Computed values

formula  system  method  remark  harmonic vibrational frequency [cm-1]
hydroxylated monoclinic HfO2(-111), with 2.3 terminal OH and 2.3 bridging OH per nm²  band of the rock of CH2 bonded to Al and C (mixed with the Al-O stretch of OH bonded to Al and Hf; bend of OH bonded to Al and Hf; the higher in wavenumber of 2 such; one mode per cell) at the reacting site after the step O-H* + AlEt3 → O-AlEt2* + C2H6, 1.3 nm² cell  r²SCAN+rVV10  such values missed their lab check in r2SCAN+rVV10; the product may have lower forms  641
a-SiO2 surface at a coverage of 4.1 OH/nm²  gain peak (mostly the bend of OH bonded to Si) in the infrared difference spectrum (after less before, reacting groups only, field normal to the surface, 20 cm-1 line width) of the step O-H* + Si(nPr)(OMe)3 → O-Si(OMe)3* + C3H8, cell area 1.5 nm²  r²SCAN+rVV10  such values missed their lab check in r2SCAN+rVV10; one small patch, and a learned potential made the glass; the product may have lower forms  1196